DFT results

* WC (P-6m2, no. 187), free-standing 4.97 nm thick (0001) film, 35 atomic layers, both faces W-terminated, 300 K, current along [11-20]: r2SCAN (remark: not checked against measurements) ballistic conductance per width 18.4 G₀/nm, ballistic conductance per cross-sectional area 0.287 ×10¹⁵ S/m², ratio to the bulk's ballistic conductance per area 1.09, ratio to the bulk's conductivity (at the same constant relaxation time) 1.06
* NiAl (Pm-3m, no. 221), free-standing 0.72 nm thick (100) film, 5 atomic layers, both faces Al-terminated, with 6.1 H atoms/nm² adsorbed in an ordered layer on the top face, 300 K, current along [011]: RPBE on rescaled r2SCAN geometries (remark: not checked against measurements) ballistic conductance per width (Fermi level shifted by -0.2 eV) 8.41 G₀/nm, ballistic conductance per width (Fermi level shifted by -0.1 eV) 7.68 G₀/nm, ballistic conductance per width (Fermi level shifted by +0.1 eV) 8.70 G₀/nm, ballistic conductance per width (Fermi level shifted by +0.2 eV) 8.75 G₀/nm
* MoP (P-6m2, no. 187), free-standing 1.11 nm thick (0001) film, 7 atomic layers, both faces Mo-terminated, with 5.5 N atoms/nm² adsorbed in an ordered layer on the top face, 300 K, current along [11-20]: RPBE on rescaled r2SCAN geometries (remark: not checked against measurements) ballistic conductance per width 6.63 G₀/nm, ballistic conductance per cross-sectional area 0.459 ×10¹⁵ S/m², ratio to the bulk's ballistic conductance per area 0.759, ratio to the bulk's conductivity (at the same constant relaxation time) 0.318, ratio to the clean film's ballistic conductance (along the same crystal direction) 0.718
* Al3Sc (Pm-3m, no. 221), free-standing 0.61 nm thick (100) film, 3 atomic layers, both faces Al-terminated, 300 K, current along [010]: r2SCAN (remark: not checked against measurements) ballistic conductance per width 5.39 G₀/nm, ballistic conductance per cross-sectional area 0.681 ×10¹⁵ S/m², ratio to the bulk's ballistic conductance per area 1.17, ratio to the bulk's conductivity (at the same constant relaxation time) 0.834
* Ru (P6_3/mmc, no. 194), free-standing 0.7 nm thick (10-10) film, 6 atomic layers, both faces Ru-terminated and cut 0.78 Å above the next layer, with 8.7 Cl atoms/nm² adsorbed in an ordered layer on the top face, 300 K, current along [0001]: r2SCAN (remark: not checked against measurements; magnetic here, unlike the bulk, perhaps spuriously; functionals differ widely on its moments; the adsorbed atoms are so close that they probably repel and overlap) ballistic conductance per width (Fermi level shifted by -0.2 eV) 9.46 G₀/nm, ballistic conductance per width (Fermi level shifted by -0.1 eV) 9.35 G₀/nm, ballistic conductance per width (Fermi level shifted by +0.1 eV) 7.82 G₀/nm, ballistic conductance per width (Fermi level shifted by +0.2 eV) 8.36 G₀/nm
* Cu (Fm-3m), free-standing 3.1 nm thick (111) film, 15 atomic layers, with 9 H atoms/nm² adsorbed in an ordered layer on the top face, 300 K, current along [1-21]: RPBE on rescaled r2SCAN geometries (remark: not checked against measurements) ballistic conductance per width (Fermi level shifted by -0.2 eV) 36.4 G₀/nm, ballistic conductance per width (Fermi level shifted by -0.1 eV) 35.8 G₀/nm, ballistic conductance per width (Fermi level shifted by +0.1 eV) 33.7 G₀/nm, ballistic conductance per width (Fermi level shifted by +0.2 eV) 33.6 G₀/nm
* TiN (Fm-3m, no. 225), free-standing 1.1 nm thick (111) film, 9 atomic layers, both faces Ti-terminated, 300 K, current along [1-21]: RPBE on rescaled r2SCAN geometries (remark: not checked against measurements) ballistic conductance per width 9.47 G₀/nm, ballistic conductance per cross-sectional area 0.660 ×10¹⁵ S/m², ratio to the bulk's ballistic conductance per area 0.526, ratio to the bulk's conductivity (at the same constant relaxation time) 0.201, share of the ballistic conductance in the majority spin channel 47 %
* Al (Fm-3m, no. 225), free-standing 0.69 nm thick (111) film, 3 atomic layers, with 7.3 F atoms/nm² adsorbed in an ordered layer on the top face, 300 K, current along [10-1]: RPBE on rescaled r2SCAN geometries (remark: not checked against measurements; partly reconstructed from the ideal cut) ballistic conductance per width 13.7 G₀/nm, ballistic conductance per cross-sectional area 1.51 ×10¹⁵ S/m², ratio to the bulk's ballistic conductance per area 1.05, ratio to the bulk's conductivity (at the same constant relaxation time) 0.917, ratio to the clean film's ballistic conductance (along the same crystal direction) 1.28
* MoSi2 (I4/mmm), free-standing 0.59 nm thick (101) film, 6 atomic layers, both faces Si-terminated and cut 0.99 Å above the next Mo layer, with 7.4 H atoms/nm² adsorbed in an ordered layer on the top face, 300 K, current along [010]: RPBE on rescaled r2SCAN geometries (remark: not checked against measurements) ballistic conductance per width (Fermi level shifted by -0.2 eV) 3.20 G₀/nm, ballistic conductance per width (Fermi level shifted by -0.1 eV) 3.07 G₀/nm, ballistic conductance per width (Fermi level shifted by +0.1 eV) 3.66 G₀/nm, ballistic conductance per width (Fermi level shifted by +0.2 eV) 3.07 G₀/nm
* Pt (Fm-3m, no. 225), free-standing 0.9 nm thick (111) film, 4 atomic layers, 300 K, current along [1-21]: RPBE on rescaled PBEsol geometries (remark: not checked against measurements) ballistic conductance per width (Fermi level shifted by -0.2 eV) 20.0 G₀/nm, ballistic conductance per width (Fermi level shifted by -0.1 eV) 20.7 G₀/nm, ballistic conductance per width (Fermi level shifted by +0.1 eV) 17.0 G₀/nm, ballistic conductance per width (Fermi level shifted by +0.2 eV) 15.4 G₀/nm
* Ir (Fm-3m), free-standing 0.68 nm thick (110) film, 5 atomic layers, with 9.5 N atoms/nm² adsorbed in an ordered layer on the top face, 300 K, current along [1-10]: RPBE on rescaled r2SCAN geometries (remark: not checked against measurements) ballistic conductance per width (Fermi level shifted by -0.2 eV) 10.8 G₀/nm, ballistic conductance per width (Fermi level shifted by -0.1 eV) 11.3 G₀/nm, ballistic conductance per width (Fermi level shifted by +0.1 eV) 12.4 G₀/nm, ballistic conductance per width (Fermi level shifted by +0.2 eV) 12.8 G₀/nm
* RuAl (Pm-3m, no. 221), free-standing 0.43 nm thick (111) film, 5 atomic layers, both faces Al-terminated, 300 K, current along [1-21]: RPBE on rescaled r2SCAN geometries (remark: not checked against measurements; functionals differ widely on its moments) ballistic conductance per width (Fermi level shifted by -0.2 eV) 4.46 G₀/nm, ballistic conductance per width (Fermi level shifted by -0.1 eV) 4.06 G₀/nm, ballistic conductance per width (Fermi level shifted by +0.1 eV) 5.27 G₀/nm, ballistic conductance per width (Fermi level shifted by +0.2 eV) 5.61 G₀/nm
* W (Im-3m, no. 229), free-standing 2.92 nm thick (110) film, 13 atomic layers, 300 K, current along [1-1-1]: RPBE on rescaled r2SCAN geometries (remark: not checked against measurements) ballistic conductance per width 35.6 G₀/nm, ballistic conductance per cross-sectional area 0.937 ×10¹⁵ S/m², ratio to the bulk's ballistic conductance per area 1.09, ratio to the bulk's conductivity (at the same constant relaxation time) 0.923
* Mo (Im-3m, no. 229), free-standing 1.1 nm thick (100) film, 7 atomic layers, with 10.1 N atoms/nm² adsorbed in an ordered layer on the top face, 300 K, current along [001]: RPBE on rescaled r2SCAN geometries (remark: not checked against measurements) ballistic conductance per width (Fermi level shifted by -0.2 eV) 11.0 G₀/nm, ballistic conductance per width (Fermi level shifted by -0.1 eV) 10.7 G₀/nm, ballistic conductance per width (Fermi level shifted by +0.1 eV) 12.5 G₀/nm, ballistic conductance per width (Fermi level shifted by +0.2 eV) 12.2 G₀/nm
* IrAl (Pm-3m), free-standing 4.02 nm thick (110) film, 19 atomic layers, 300 K, current along [001]: PBEsol on rescaled r2SCAN geometries (remark: not checked against measurements) ballistic conductance per width 21.0 G₀/nm, ballistic conductance per cross-sectional area 0.405 ×10¹⁵ S/m², ratio to the bulk's ballistic conductance per area 1.18, ratio to the bulk's conductivity (at the same constant relaxation time) 0.936
* NiSi (Pnma), free-standing 0.77 nm thick (100) film, 12 atomic layers, both faces Si-terminated and cut 0.87 Å above the next Ni layer, with 5.4 Cl atoms/nm² adsorbed in an ordered layer on the top face, 300 K, current along [010]: r2SCAN (remark: not checked against measurements) ballistic conductance per width (Fermi level shifted by -0.2 eV) 6.24 G₀/nm, ballistic conductance per width (Fermi level shifted by -0.1 eV) 5.72 G₀/nm, ballistic conductance per width (Fermi level shifted by +0.1 eV) 5.77 G₀/nm, ballistic conductance per width (Fermi level shifted by +0.2 eV) 4.62 G₀/nm